## K2Cd(TeO3)2 in R-3m
r2SCAN results
shortest Te–O distance: 1.86 angstrom
shortest Cd–O distance: 2.34 angstrom
shortest K–O distance: 2.72 angstrom